First-principles data

CaMgNi2In4 (Amm2), (010) surface, 10.5 Å film | r2SCAN | electron work function 3.98 eV
(11-20)-oriented Ga2PSb surface (P3m1, no. 156), 8.1 Å thick layer | LDA (remark: doubtful: it includes the strain energy of another functional's geometry) | surface formation energy 0.54 J m-2
AcKSeTe (R3m, no. 160), iodine substituting for selenium, sublattice concentration 1/7 | r2SCAN | length of lattice vector a 4.716 Å | unit-cell edge length c 23.87 Å | average distance from the impurity site to the 6 nearest atoms 3.505 Å | relative change in volume per atom 0.630 %
zirconium vanadium carbide Zr3V2C5 (C2/m, no. 12), neutral vacancy on the carbon sublattice (next to 1 V and 5 Zr), pure-element reservoirs, 30-atom supercell | MACE-MPA-0 (machine-learned potential) | defect formation energy 0.34 eV
CoCu2GeO5 (C2/m, no. 12) | r2SCAN (remark: doubtful) | N(E) within ~0.4 eV of EF 0.365 states/eV per atom | spin polarization near the Fermi level -34.14 %
A-site-ordered perovskite Cr4Cu3LaO12, chlorine substituting for oxygen, sublattice concentration 1/24 | r2SCAN+rVV10 (remark: doubtful) | N(E) within ~0.4 eV of EF 0.322 states/eV per atom | spin polarization near the Fermi level 81.88 % | net spin magnetic moment per cell 15 Bohr magnetons | highest spin magnetic moment among all atomic sites 2.128 Bohr magnetons
BCuSSe (I212121, no. 24), aluminum substituting for boron, sublattice concentration 1/10 | HSE06 | computed largest gap near EF 2.651 eV | computed E_gap (HOMO-LUMO) 2.651 eV
Fe-Co-Pd-Ni compound Fe6CoPd3Ni2 (P4mm, no. 99), lithium substituting for palladium (site 2 of 3), 16.7% Li substitution | rev-vdW-DF2 | N(E) within ~0.4 eV of EF 0.943 states/eV per atom | spin polarization near the Fermi level -47.01 % | net spin magnetic moment per cell 39.23 Bohr magnetons | highest spin magnetic moment among all atomic sites 2.752 Bohr magnetons